DFT results

When ordered Hf₃In₀.₇₅Al₀.₂₅ (space group P4/mmm) is calculated with r2SCAN, the average Hf Bader charge is 0.40 e, the average In Bader charge is -1.28 e and the average Al Bader charge is -0.92 e.